Calculations on W4Cr [R-3m] with PW91 yield a near-Fermi-level density of states (DOS, window half-width ≈ 0.2 eV) of 0.557 states/eV per atom.
With LDA+SOC, we obtain for a (001)-oriented B1 NbC surface (11.1 Å thick) a near-Fermi-level density of states (DOS, window half-width ≈ 0.2 eV) of 0.373 states/eV per atom.
With PBEsol, we obtain for a (001)-oriented NaCl-type GdSb surface (15.3 Å thick) (remark: doubtful) a near-Fermi-level density of states (DOS, window half-width ≈ 0.2 eV) of 0.130 states/eV per atom and a spin polarisation near the Fermi level of 23.81 %.
With r2SCAN, we obtain for the (010) surface of Pt3NiSi4 [P21/m] (7.1 Å film) a near-Fermi-level density of states (DOS, window half-width ≈ 0.2 eV) of 0.335 states/eV per atom.
Calculations on a (001) film of MnP (about 9 Å thick, with As for the outermost P) with PBE yield a near-Fermi-level density of states (DOS, window half-width ≈ 0.2 eV) of 0.686 states/eV per atom, a spin polarisation near the Fermi level of -16.13 % and a largest single-site spin moment (m_max) of 2.413 μB.
With WC, we obtain for a (110)-oriented CoCuAl surface [F-43m] (5.8 Å thick) a near-Fermi-level density of states (DOS, window half-width ≈ 0.2 eV) of 0.846 states/eV per atom, a spin polarisation near the Fermi level of -47.00 % and a largest single-site spin moment (m_max) of 1.300 μB.
With PBE, we obtain for the (010) surface of PtPdMg2 [C2/m] (6.0 Å film) a near-Fermi-level density of states (DOS, window half-width ≈ 0.2 eV) of 0.402 states/eV per atom.
Calculations on LiNiO2 [I41/amd] with r2SCAN yield a near-Fermi-level density of states (DOS, window half-width ≈ 0.2 eV) of 0.286 states/eV per atom.
Calculations on a (111)-oriented fluorite-type CoSi2 surface [Fm-3m] (12.4 Å thick) with LDA yield a near-Fermi-level density of states (DOS, window half-width ≈ 0.2 eV) of 0.534 states/eV per atom.
With PBE, we obtain for Li5Sn2 [R-3m] a near-Fermi-level density of states (DOS, window half-width ≈ 0.2 eV) of 0.174 states/eV per atom.
Calculations on a (110)-oriented Ru2ZnGe surface [P4/mmm] (8.4 Å thick) with PBEsol yield a near-Fermi-level density of states (DOS, window half-width ≈ 0.2 eV) of 1.224 states/eV per atom.
Calculations on FeNiB2 [Pmn21] with LDA (remark: doubtful) yield a near-Fermi-level density of states (DOS, window half-width ≈ 0.2 eV) of 0.365 states/eV per atom.